First-principles data

Ba2SrO3 in Immm, electrons by r2SCAN+SOC → Seebeck coefficient at 900 K and a carrier concentration of 1e+18 cm⁻³ -651 μV/K, Seebeck coefficient at 900 K and a carrier concentration of 1e+19 cm⁻³ -453 μV/K, Seebeck coefficient at 900 K and a carrier concentration of 1e+20 cm⁻³ -262 μV/K, Seebeck coefficient at 900 K and a carrier concentration of 1e+21 cm⁻³ -99 μV/K
LiNb$_3$O$_8$ (lithium triniobate) in P2$_1$/c, monoclinic, holes in the valence band by r2SCAN+SOC (remark: The holes are so heavy that they may hop rather than move in bands, which the calculation assumes) → Seebeck coefficient at 900 K and a carrier concentration of 1e+18 cm⁻³ 822 μV/K, Seebeck coefficient at 900 K and a carrier concentration of 1e+19 cm⁻³ 624 μV/K, Seebeck coefficient at 900 K and a carrier concentration of 1e+20 cm⁻³ 426 μV/K, Seebeck coefficient at 900 K and a carrier concentration of 1e+21 cm⁻³ 230 μV/K
Na$_2$Mg$_2$RuH$_8$ in Pbam, orthorhombic, negative charge carriers (e⁻) by HSE06+SOC → Seebeck coefficient at 900 K and a carrier concentration of 1e+18 cm⁻³ -701 μV/K, Seebeck coefficient at 900 K and a carrier concentration of 1e+19 cm⁻³ -503 μV/K, Seebeck coefficient at 900 K and a carrier concentration of 1e+20 cm⁻³ -306 μV/K, Seebeck coefficient at 900 K and a carrier concentration of 1e+21 cm⁻³ -123 μV/K
BaLaAgTe$_2$S in Cmcm, orthorhombic, holes in the valence band by HSE06+SOC → Seebeck coefficient at 900 K and a carrier concentration of 1e+18 cm⁻³ 647 μV/K, Seebeck coefficient at 900 K and a carrier concentration of 1e+19 cm⁻³ 449 μV/K, Seebeck coefficient at 900 K and a carrier concentration of 1e+20 cm⁻³ 256 μV/K, Seebeck coefficient at 900 K and a carrier concentration of 1e+21 cm⁻³ 101 μV/K
CuAlBr$_4$ (copper(I) tetrabromoaluminate) in P-42c, tetragonal, holes in the valence band by r2SCAN+SOC (remark: The holes are so heavy that they may hop rather than move in bands, which the calculation assumes) → Seebeck coefficient at 900 K and a carrier concentration of 1e+18 cm⁻³ 862 μV/K, Seebeck coefficient at 900 K and a carrier concentration of 1e+19 cm⁻³ 663 μV/K, Seebeck coefficient at 900 K and a carrier concentration of 1e+20 cm⁻³ 465 μV/K, Seebeck coefficient at 900 K and a carrier concentration of 1e+21 cm⁻³ 269 μV/K
SrSiP$_2$ in I-42d, tetragonal, negative charge carriers (e⁻) by r2SCAN+SOC → Seebeck coefficient at 900 K and a carrier concentration of 1e+18 cm⁻³ -738 μV/K, Seebeck coefficient at 900 K and a carrier concentration of 1e+19 cm⁻³ -540 μV/K, Seebeck coefficient at 900 K and a carrier concentration of 1e+20 cm⁻³ -346 μV/K, Seebeck coefficient at 900 K and a carrier concentration of 1e+21 cm⁻³ -165 μV/K
benitoite (BaTiSi$_3$O$_9$), negative charge carriers (e⁻) by r2SCAN+SOC (remark: The electrons are so heavy that they may hop rather than move in bands, which the calculation assumes) → Seebeck coefficient at 900 K and a carrier concentration of 1e+18 cm⁻³ -871 μV/K, Seebeck coefficient at 900 K and a carrier concentration of 1e+19 cm⁻³ -672 μV/K, Seebeck coefficient at 900 K and a carrier concentration of 1e+20 cm⁻³ -474 μV/K, Seebeck coefficient at 900 K and a carrier concentration of 1e+21 cm⁻³ -273 μV/K
Cu$_3$TaTeSe$_2$S in Cm, monoclinic, negative charge carriers (e⁻) by r2SCAN+SOC → Seebeck coefficient at 900 K and a carrier concentration of 1e+18 cm⁻³ -741 μV/K, Seebeck coefficient at 900 K and a carrier concentration of 1e+19 cm⁻³ -544 μV/K, Seebeck coefficient at 900 K and a carrier concentration of 1e+20 cm⁻³ -346 μV/K, Seebeck coefficient at 900 K and a carrier concentration of 1e+21 cm⁻³ -150 μV/K
monoclinic silicon pyrophosphate, holes in the valence band by HSE06+SOC (remark: The holes are so heavy that they may hop rather than move in bands, which the calculation assumes) → Seebeck coefficient at 900 K and a carrier concentration of 1e+18 cm⁻³ 790 μV/K, Seebeck coefficient at 900 K and a carrier concentration of 1e+19 cm⁻³ 591 μV/K, Seebeck coefficient at 900 K and a carrier concentration of 1e+20 cm⁻³ 392 μV/K, Seebeck coefficient at 900 K and a carrier concentration of 1e+21 cm⁻³ 190 μV/K
CaAgAs in P-62m, hexagonal, negative charge carriers (e⁻) by HSE06+SOC → Seebeck coefficient at 900 K and a carrier concentration of 1e+18 cm⁻³ 8 μV/K, Seebeck coefficient at 900 K and a carrier concentration of 1e+19 cm⁻³ -54 μV/K, Seebeck coefficient at 900 K and a carrier concentration of 1e+20 cm⁻³ -66 μV/K
C$_2$H$_{18}$N$_8$O$_8$P$_2$ in P-1, triclinic, holes in the valence band by HSE06+SOC → Seebeck coefficient at 900 K and a carrier concentration of 1e+18 cm⁻³ 746 μV/K, Seebeck coefficient at 900 K and a carrier concentration of 1e+19 cm⁻³ 548 μV/K, Seebeck coefficient at 900 K and a carrier concentration of 1e+20 cm⁻³ 349 μV/K, Seebeck coefficient at 900 K and a carrier concentration of 1e+21 cm⁻³ 147 μV/K
Li$_4$GeO$_4$ (lithium orthogermanate) in Cmcm, orthorhombic, negative charge carriers (e⁻) by HSE06+SOC → Seebeck coefficient at 900 K and a carrier concentration of 1e+18 cm⁻³ -565 μV/K, Seebeck coefficient at 900 K and a carrier concentration of 1e+19 cm⁻³ -368 μV/K, Seebeck coefficient at 900 K and a carrier concentration of 1e+20 cm⁻³ -182 μV/K
ordered Hg$_{0.5}$Zn$_{0.5}$Te in P-4m2, tetragonal, negative charge carriers (e⁻) by r2SCAN+SOC (remark: The undoped crystal's own electrons and holes change the coefficient by 10 μV/K or more up to 10¹⁸ per cm³ at 900 K, and the second set's often at heavier doping and lower temperature too. Those values hang on the gap, and on giving electrons and holes the same relaxation time. r2SCAN usually makes a gap too narrow. HSE06 gives these bands a gap of 0.67 eV) → Seebeck coefficient at 900 K and a carrier concentration of 1e+18 cm⁻³ -176 μV/K, Seebeck coefficient at 900 K and a carrier concentration of 1e+19 cm⁻³ -129 μV/K
CuGeON in Pmc2$_1$, orthorhombic, negative charge carriers (e⁻) by HSE06+SOC → Seebeck coefficient at 900 K and a carrier concentration of 1e+18 cm⁻³ -567 μV/K, Seebeck coefficient at 900 K and a carrier concentration of 1e+19 cm⁻³ -371 μV/K, Seebeck coefficient at 900 K and a carrier concentration of 1e+20 cm⁻³ -194 μV/K, Seebeck coefficient at 900 K and a carrier concentration of 1e+21 cm⁻³ -97 μV/K
tetragonal ADA (ADA), holes in the valence band by HSE06+SOC (remark: The holes are so heavy that they may hop rather than move in bands, which the calculation assumes) → Seebeck coefficient at 900 K and a carrier concentration of 1e+18 cm⁻³ 872 μV/K, Seebeck coefficient at 900 K and a carrier concentration of 1e+19 cm⁻³ 673 μV/K, Seebeck coefficient at 900 K and a carrier concentration of 1e+20 cm⁻³ 475 μV/K, Seebeck coefficient at 900 K and a carrier concentration of 1e+21 cm⁻³ 275 μV/K
SnP3O9 in P312, electrons by HSE06+SOC → Seebeck coefficient at 900 K and a carrier concentration of 1e+18 cm⁻³ -647 μV/K, Seebeck coefficient at 900 K and a carrier concentration of 1e+19 cm⁻³ -449 μV/K, Seebeck coefficient at 900 K and a carrier concentration of 1e+20 cm⁻³ -252 μV/K, Seebeck coefficient at 900 K and a carrier concentration of 1e+21 cm⁻³ -56 μV/K
K$_2$AgBi in Cmcm, orthorhombic, negative charge carriers (e⁻) by r2SCAN+SOC (remark: The undoped crystal's own electrons and holes change the coefficient by 10 μV/K or more up to 10¹⁸ per cm³ at 900 K, and the second set's often at heavier doping and lower temperature too. Those values hang on the gap, and on giving electrons and holes the same relaxation time. r2SCAN usually makes a gap too narrow. HSE06 gives these bands a gap of 1.12 eV) → Seebeck coefficient at 900 K and a carrier concentration of 1e+18 cm⁻³ -532 μV/K, Seebeck coefficient at 900 K and a carrier concentration of 1e+19 cm⁻³ -357 μV/K, Seebeck coefficient at 900 K and a carrier concentration of 1e+20 cm⁻³ -202 μV/K, Seebeck coefficient at 900 K and a carrier concentration of 1e+21 cm⁻³ -119 μV/K
C2H4AgN5O5 in Cc, electrons by HSE06+SOC (remark: The electrons are so heavy that they may hop rather than move in bands, which the calculation assumes) → Seebeck coefficient at 900 K and a carrier concentration of 1e+18 cm⁻³ -826 μV/K, Seebeck coefficient at 900 K and a carrier concentration of 1e+19 cm⁻³ -628 μV/K, Seebeck coefficient at 900 K and a carrier concentration of 1e+20 cm⁻³ -429 μV/K, Seebeck coefficient at 900 K and a carrier concentration of 1e+21 cm⁻³ -227 μV/K
Nb$_3$Sb$_2$Te$_5$ in I-43m, cubic, holes in the valence band by HSE06+SOC → Seebeck coefficient at 900 K and a carrier concentration of 1e+18 cm⁻³ 664 μV/K, Seebeck coefficient at 900 K and a carrier concentration of 1e+19 cm⁻³ 547 μV/K, Seebeck coefficient at 900 K and a carrier concentration of 1e+20 cm⁻³ 350 μV/K, Seebeck coefficient at 900 K and a carrier concentration of 1e+21 cm⁻³ 155 μV/K
moganite (silicon dioxide), negative charge carriers (e⁻) by HSE06+SOC → Seebeck coefficient at 900 K and a carrier concentration of 1e+18 cm⁻³ -546 μV/K, Seebeck coefficient at 900 K and a carrier concentration of 1e+19 cm⁻³ -350 μV/K, Seebeck coefficient at 900 K and a carrier concentration of 1e+20 cm⁻³ -165 μV/K
MgMoTeO$_6$ (magnesium telluromolybdate) in P2$_1$2$_1$2, orthorhombic, negative charge carriers (e⁻) by HSE06+SOC → Seebeck coefficient at 900 K and a carrier concentration of 1e+18 cm⁻³ -779 μV/K, Seebeck coefficient at 900 K and a carrier concentration of 1e+19 cm⁻³ -580 μV/K, Seebeck coefficient at 900 K and a carrier concentration of 1e+20 cm⁻³ -383 μV/K, Seebeck coefficient at 900 K and a carrier concentration of 1e+21 cm⁻³ -190 μV/K
MgSb$_2$Te$_4$ in R-3m, rhombohedral, holes in the valence band by r2SCAN+SOC (remark: The undoped crystal's own electrons and holes change the coefficient by 10 μV/K or more up to 10¹⁸ per cm³ at 600 K and up to 10¹⁹ at 900 K, and the second set's often at heavier doping and lower temperature too. Those values, of which some even have their sign reversed, hang on the gap, and on giving electrons and holes the same relaxation time. r2SCAN usually makes a gap too narrow. HSE06 gives these bands a gap of 0.48 eV) → Seebeck coefficient at 900 K and a carrier concentration of 1e+18 cm⁻³ -107 μV/K, Seebeck coefficient at 900 K and a carrier concentration of 1e+19 cm⁻³ 161 μV/K, Seebeck coefficient at 900 K and a carrier concentration of 1e+20 cm⁻³ 205 μV/K, Seebeck coefficient at 900 K and a carrier concentration of 1e+21 cm⁻³ 150 μV/K
K$_2$TiF$_6$ (potassium fluorotitanate) in P-3m1, trigonal, holes in the valence band by r2SCAN+SOC (remark: The holes are so heavy that they may hop rather than move in bands, which the calculation assumes) → Seebeck coefficient at 900 K and a carrier concentration of 1e+18 cm⁻³ 953 μV/K, Seebeck coefficient at 900 K and a carrier concentration of 1e+19 cm⁻³ 755 μV/K, Seebeck coefficient at 900 K and a carrier concentration of 1e+20 cm⁻³ 556 μV/K, Seebeck coefficient at 900 K and a carrier concentration of 1e+21 cm⁻³ 358 μV/K
PrSF in P4/nmm, tetragonal, negative charge carriers (e⁻) by r2SCAN+SOC → Seebeck coefficient at 900 K and a carrier concentration of 1e+18 cm⁻³ -533 μV/K, Seebeck coefficient at 900 K and a carrier concentration of 1e+19 cm⁻³ -336 μV/K, Seebeck coefficient at 900 K and a carrier concentration of 1e+20 cm⁻³ -154 μV/K